We ran DFT (r2SCAN) on nitrogen substituting for oxygen in amorphous InGaZnO4 (O site, d(Ga–O) = 1.85, 1.86 Å and d(Zn–O) = 2.11 Å in the defect-free cell) (remark: a learned potential made the glass; not checked against measurements, and a related check on crystals missed; a single hole may be bound too weakly; one site in one model; includes a lasting rearrangement of the glass) and found that its effective correlation energy U is 0.21 eV. We ran TASK on an O vacancy near the interface of nitrided SiO2 on the polar faces of 4H-SiC (4.6 Å into the amorphous SiO2 from interface 1, the Si face, (0001), of 4H-SiC against nitrided SiO2, at a site bonded to 2 Si) (remark: one site in one model; the same calculation in HSE06 missed its lab check) and found that its effective correlation energy U (negative for negative-U behavior), charge state +1 is -0.93 eV and its effective correlation energy U (negative for negative-U behavior), charge state 0 is 4.79 eV. When interstitial H near the interface of SiO2 on Si(001) under 1.5% biaxial tension (depth of 5.5 Å in amorphous SiO2 from interface 1, 1 O neighbor(s) in charge state +1, 1 Si neighbor(s) in charge state -1) is calculated with DFT (r2SCAN) (remark: one site in one model; the same calculation in HSE06 missed its lab check), the effective correlation energy U (negative for negative-U behavior), charge state 0 is -1.29 eV.